Calculated properties

Al<sub>2</sub>NiRu (Fm-3m); r2SCAN meta-GGA; λ<sub>e</sub>-ph 0.167; mean free path of electrons at 300 K 27.30 nm
Cr3Si-type PtMo<sub>3</sub>; DFT (PBEsol) (remark: doubtful); λ<sub>e</sub>-ph 1.268; mean free path of electrons at 300 K 1.450 nm